Simulation summary

compound; case; theory; remark; magnetic moment of the Mn solute [μB]
Mn substituting for Cu at the (112)[1-10] symmetric tilt grain boundary in θ-CuAl2; 1.21 solute atoms per nm²; r2SCAN; "may include another fault beside the boundary; a lower structure may exist; the functionals differ on the solute's moment"; 2.34
Mn segregated at the fcc Ir Σ5 (210)[001] symmetric tilt GB; taking the place of iridium atoms, 6.05 solute atoms per square nanometre; LDA; -; 3.52
Mn at the fcc Cu Σ13(431)[-111] STGB; taking the place of copper atoms, 1.02 solute atoms per square nanometre; LDA; -; 3.74
manganese on the Al sublattice at the Σ3 (112)[1-10] symmetric tilt grain boundary in RuAl with the CsCl structure; solute coverage 4.59 atoms/nm²; LDA; -; 1.97
Mn at the Σ9 (114)[1-10] symmetric tilt grain boundary in bcc Mo; substituting for Mo, 4.75 solute atoms per nm²; LDA; the functionals differ on the solute's moment; 0.00
Mn substituting for Ti at the (011) twin boundary in C54 TiSi2; 3.53 solute atoms per nm², with a the shortest axis and c the longest; LDA; "the solute's site lies off the boundary plane; the functionals differ on the solute's moment"; 0.00
hcp Ru (10-11)[1-210] symmetrical tilt grain boundary containing Mn; taking the place of ruthenium atoms, 1.52 solute atoms per square nanometre; PBEsol; the functionals differ on the solute's moment; 1.36
Mn segregated at the fcc Rh Σ5 (310)[001] symmetric tilt GB; taking the place of rhodium atoms, 1.09 solute atoms per square nanometre; LDA; -; 3.58